DFT results

HSE gives neutral V_Sc (next to 2 As, 3 Bi and 1 P) in As1 Bi2 P1 Sc4 in P2/m (supercell size: 32 atoms, reference: pure elements) (remark: doubtful: it includes the strain energy of another functional's geometry) an E_form of 3.62 eV.

PET-OMat-S (machine-learned potential) predicts that Co3 Fe2 Pt5 in P4/mmm has a mean atomic volume of 13.7 Å³/atom.

LAK predicts that Mo_V in Mg3 O4 V1 in Pm-3m (substitution level 1/4) has a total spin magnetic moment of the cell of 0.999 Bohr magnetons and a maximum spin magnetic moment on a single atom of 2.588 Bohr magnetons.

HSE predicts that the (010) surface plane of Cu2 Hf1 Se4 Tl2 in C2/m (5.8-Å-thick slab) has a γ_surf of 0.38 J m-2.

mBEEF predicts that Al10 Hg2 Nb1 Ta1 Ti2 in P4mm (pair in the middle configuration) (remark: doubtful: it includes the strain energy of another functional's geometry) has a pair association energy (negative favors association) of -0.635 eV.

GGA-PBEsol gives neutral He_i in Cs1 F5 Pd2 in C2/m (supercell size: 32 atoms, reference: pure elements) (remark: doubtful: it relaxed to a cell whose proportions differ from the given one's by over 8%) an E_form of 0.11 eV.

GGA-PBEsol gives C5 N1 Nb6 in P-31m a bulk modulus K of 319 GPa.

r²SCAN+D3(BJ) predicts that a two-dimensional structure of I2 Nb1 Se1 Te1 in C2/m (layer count 1) has a cleavage energy of 0.26 J m-2.

DFT-LDA predicts that Sn_Mg in Ca1 Mg4 Pd2 in P42/mnm (substitution level 1/16) has an electronic density of states near the Fermi level (within about 0.4 eV) of 0.413 states/eV per atom.

HSE predicts that the (11-20) surface of KBiTe2 in R-3m (6.8 Å film) has a calculated smallest valence-to-conduction band gap at the same k-point of 1.177 eV.

r²SCAN+rVV10 predicts that a two-dimensional structure of S4 Sb1 V1 in P2/m (number of layers: 2) (remark: doubtful) has an electronic density of states near the Fermi level (within about 0.2 eV) of 0.331 states/eV per atom.

HSE gives a sheet of PdN2O6 in P21/c (1 layer) a calculated smallest valence-to-conduction band gap at the same k-point of 3.653 eV and a hole effective mass (harmonic mean over directions) of 2.760 m_e.

GGA-PBEsol predicts that the (010) surface plane of strontium carbonate in P21/m (10.1-Å-thick slab) has a γ_surf of 0.70 J m-2.

GGA-PBEsol predicts that Pb_Sb (site 2 of 2) in a sheet of In1 Sb1 Se1 (substitution level 1/12) (remark: doubtful) has an EA of 4.73 eV.

PET-OMAD-S (machine-learned potential) gives the (11-20) surface plane of Mg1 Pd4 Sn2 Y1 in R-3m (6.9-Å-thick slab) a γ_surf of 1.01 J m-2.

HSEsol predicts that the (001) surface plane of Ca1 Pt1 Si1 in P213 (9.5-Å-thick slab) (remark: doubtful: it includes the strain energy of another functional's geometry) has a γ_surf of 1.47 J m-2.

HSE12 gives CsVI3 in P63/mmc (remark: not the ground state) a net spin moment of 0.60 μ_B/atom.

WC gives the (10-10) surface plane of Mg6 Sr2 Zn3 in P-62m (7.4-Å-thick slab) a work function of 2.19 eV.

GAM predicts that S_Se in C1 Sc5 Se4 in I4/m (substitution level 1/12) (remark: doubtful: it includes the strain energy of another functional's geometry) has a ΔE_sub of -0.61 eV.

r²SCAN gives F6 Mn1 Rb2 V1 in Fm-3m a maximum spin magnetic moment on a single atom of 4.593 Bohr magnetons.

r²SCAN gives Sc substituting for Sr (4-fold site) in Sr9CaSi6 in C2/m (1 in 18) an electronic density of states near the Fermi level (within about 0.4 eV) of 0.291 states/eV per atom.

GAM predicts that Co1 Fe2 Ni1 Pt2 in Amm2 (remark: doubtful: it includes the strain energy of another functional's geometry) has a mixing enthalpy with respect to P63/mmc FeCoPt and P63/mmc FeNiPt of -1.554 meV atom⁻¹.

r²SCAN predicts that Y_Ti in titanium dioxide-II in Pbcn (substitution level 1/8) has a total spin magnetic moment of the cell of 1 Bohr magnetons and a maximum spin magnetic moment on a single atom of 0.234 Bohr magnetons.

r²SCAN+D4 predicts that As1 La2 Te1 in R3m has an electronic density of states near the Fermi level (within about 0.4 eV) of 0.506 states/eV per atom.

r²SCAN+D3(BJ)-ATM+SOC predicts that the (100) surface plane of Cu1 Hf1 Pd1 Si2 in I-4m2 (5.6-Å-thick slab) has a work function of 4.66 eV.

HSE predicts that the (11-20) surface plane of Al3 As3 In1 P1 in P3m1 (4.0-Å-thick slab) has a γ_surf of 0.56 J m-2.

r²SCAN predicts that the (001) surface of TaTi2O6 in P42/mnm (13.4 Å film) has a work function of 3.17 eV.

r²SCAN gives tribarium tungstate in R-3 a c44 of 17.41 GPa, a VRH Poisson's ratio of 0.382, a v_L (polycrystal) of 4.367 km s⁻¹, a v_t (polycrystal) of 1.911 km s⁻¹ and a Debye temperature from elastic constants of 242.9 K.

r²SCAN+SOC predicts that the (100) surface of Pd7CuP2 in I4/mmm (3.9 Å film) (remark: doubtful) has an electronic density of states near the Fermi level (within about 0.2 eV) of 0.325 states/eV per atom.

GGA-PBEsol predicts that InGa3AsBiSb2 in Fmm2 has a mean atomic volume of 29.2 Å³/atom.

HSE gives neutral V_In (site 1 of 2) in Bi1 I6 In2 Na1 in R3 (supercell size: 30 atoms, reference: pure elements) an E_form of 1.23 eV.

AM05 predicts that Br4 H2 Li1 Rb1 in I222 has an E_f of -1.00 eV per atom.